First-principles data

[PBEsol] In4Sn4Bi3Sb [P-43m]: E_form = 0.11 eV per atom
[r²SCAN+rVV10] KFePb2O6 [R3] (remark: not the ground state): magnetic moment per atom = 0.30 Bohr magnetons per atom
[LDA] K4Na3LiS2Se2 [Fmm2]: E_form = -1.19 eV per atom
[PET-OMAD-S+D3(BJ) (machine-learned potential)] ordered InPSTe2.5Se0.5 [P1]: B_0 = 27 GPa